First-principles data

formula & symmetry & system & theory & remark & result \\
\hline
rhombohedral Ba₂Pd₆GaAs & R3̄m, No. 166 & uniaxial strain ε = -1% along [0001] & OFR2 & - & calculated bandgap energy 0.00 eV \\
D024 HfPd3 & P63/mmc & - & r²SCAN & - & softest optical mode frequency at q = 0 (negative if unstable) 66.88 cm-1 \\
hexagonal FeCoPt & P6₃/mmc, No. 194 & at 3 GPa & LDA & - & net magnetic moment μ 1.59 μB per atom \\
tetragonal V₂MoSi₂ & P4/mbm, No. 127 & lattice fixed to that of Ta₂MoSi₂ & HSE & - & B0 123 GPa \\
hexagonal Ta₂Cr₂AlC₃ & P6₃/mmc, No. 194 & - & GGA-PBEsol & - & net magnetic moment μ 0.16 μB per atom \\
trigonal SrCl₂ & P3̄m1, No. 164 & - & r²SCAN & doubtful: it includes the strain energy of another functional's geometry & total energy with respect to the P63/mmc structure -82.20 meV/atom \\
monoclinic SnGeSe₂ & Pm, No. 6 & - & rev-vdW-DF2 & - & atomic volume 25.5 Å³/atom \\
rhombohedral Cd₂Sn₂S₃Se & R3̄m, No. 166 & - & PET-OMAD-S (machine-learned potential) & - & C44 34.03 GPa; ν (Hill average) 0.330; longitudinal wave velocity of the polycrystalline aggregate 4.054 km s⁻¹; transverse elastic wave velocity in the polycrystal 2.044 km s⁻¹; Debye temperature from elastic wave velocities 242.8 K \\